{"compound": "a-SiO2 with 4.1 surface OH sites per nm²", "system": "band of the Si-O stretch of OH bonded to Si (mixed with the Si-O stretch of O bonded to Hf and Si; one mode per cell) at the reacting site before the step (O)2Hf(NEtMe)2* + H2O → (O)2Hf(NEtMe)(OH)* + HNEtMe (earlier: Hf(NEtMe)4 binds at O-H and loses NEtMe as HNEtMe, then the grafted group loses NEtMe as HNEtMe to another O-H), supercell cross-section 1.5 nm²", "method": "r²SCAN+rVV10", "remark": "such values missed their lab check in r2SCAN+rVV10; one small patch, and a learned potential made the glass", "harmonic frequency ω [cm-1]": 979, "harmonic frequency with H replaced by D [cm-1]": 979}